Computed values

r²SCAN+D3(BJ) gives monoclinic Ga$_4$In$_2$Te$_3$SSe$_2$ (space group Cm) an energy of formation of -0.51 eV per atom.
PET-OMat-S (machine-learned potential) predicts that the $\mathrm{Mo_{Nb}}$ defect in monoclinic chromium titanium niobium nitride (CrTi$_2$NbN$_4$) (space group P2/m) (substitution level 1/4) has a substitution energy of 1.25 eV.